Simulation summary

According to r2SCAN+rVV10, the etch step *AlF2 + *N + HF(g) + H2O(g) → *AlF2-F + *N-H + H2O(g) (HF splitting its H-F bond over AlF2 and N, with H2O as the proton's relay) on AlN(0001), with three F for every four top Al atoms (1.00 nm² cell) (remark: not checked against measurements; other bonds change too; the polar slab has an unscreened field; the product isn't quite the equation's) has a reaction energy ΔEr (free reactants → free products) of -0.47 eV, an E(adsorbed products) − E(separated reactants) of -2.96 eV and a desorption energy of the gas-phase product of 2.49 eV.

According to LAK on r2SCAN geometries, an O atom (bonded to 2 In and 1 Ga; 2.72 Å from the defect) at interstitial H (charge +1; as a hydroxyl; nearest metals Ga at 2.4 Å, In at 2.6 Å, In at 2.7 Å, In at 3.4 Å and In at 3.6 Å) in amorphous oxide of In and Ga in the atomic ratio 3:1 (remark: such values missed their lab check; a learned potential made the glass) has a ¹⁷O quadrupolar coupling constant C_Q of 4.05 MHz.

According to DD-PBE0 on HSE06 geometries, a nearest-neighbor S_P–Va_Ga pair in zinc-blende gallium phosphide (charge 0, spin 1, about C3v symmetry, nucleus: P with 3 Ga at 2.34 to 2.36 Å, with the most spin, mean of 3 alike) (remark: the isotropic part lacks core polarization) has an isotropic ³¹P hyperfine coupling constant of 209 MHz and a ³¹P anisotropic hyperfine coupling constant b (A∥ = a + 2b) of 70.3 MHz.

At the DD-PBE0 on HSE06 geometries level, a nearest-neighbor Ca_Ga–Li_Ga pair in β-gallium oxide (C2/m) (charge -2, spin 1/2, on the Ga site with 4 O at a mean 1.84 Å and the Ga site with 6 O at a mean 2.00 Å, about C1 symmetry, nucleus: O with 3 Ga at 1.84 to 1.96 Å, 2.76 Å from the atom with the most spin) shows a ¹⁷O isotropic hyperfine coupling constant of -4.03 MHz, an A_dip(¹⁷O) (A∥ = A_iso + 2A_dip) of -3.34 MHz, a nuclear quadrupole coupling constant of ¹⁷O of 7.00 MHz and a ∫(ρ↑ − ρ↓) dV over the atom's Voronoi cell of 0.016 electrons.

According to HSE06-D3(BJ)//r2SCAN+rVV10, the reaction Cl* + H* → HCl(g) (recombinative desorption) at facing atoms of two dimer rows (Ge-Cl and Sn-H) on otherwise H-terminated Ge(001)-(2×1) (2.56 nm² cell) (remark: r2SCAN+rVV10 missed its lab check on barriers) has an activation barrier of 1.99 eV, an Ea,rev (from adsorbed products) of 0.13 eV and a max(Ej − Ei) over all states i and later states j of the reaction path, including the desorbed state of 2.11 eV.

According to r2SCAN+rVV10, an N atom (in C6H14NSi; bonded to 2 C and Si) of reacted SiH3(NiPr2) (split into C6H14NSi (on Pt) and 3 × H (on Pt)) on clean Pt(111) (coverage 0.94 per nm²) (remark: other products may be lower) has a length of the N–C bond of 1.48 Å, a length of the N–Si bond of 1.67 Å and a height z (z = 0 at the top heavy atom of the adsorbate-free surface) of 3.3 Å.

According to RPBE, S_Si at the coincidence-site-lattice interface between Si-terminated NiSi2(111) and O-terminated α-quartz SiO2(0001) (one solute atom per 0.88 nm², matched at 7:4 surface cells, rotated by 19.1°, SiO2 strained by 2.4% and 2.4%) (remark: not checked against measurements; an idealized interface, with no sites tried inside the SiO2; the partner has distorted; the solute relaxes over 1 Å off that site) has a minimum segregation energy over all sites, relative to a substitutional site in bulk NiSi2 (negative if bound) of -1.61 eV.

According to HSE06, a nearest-neighbor Ag_Zn–Va_Zn pair in B4 zinc oxide (charge 0, spin 1/2, about Cs symmetry, nucleus: Zn with 4 O at 1.96 to 1.98 Å, 4.39 Å from the atom with the most spin, mean of 2 alike) (remark: the sign means little, as η is near 1) has a zinc-67 nuclear quadrupole coupling constant (NQCC) of -2.36 MHz and an EFG asymmetry (Vxx − Vyy)/Vzz of 0.90.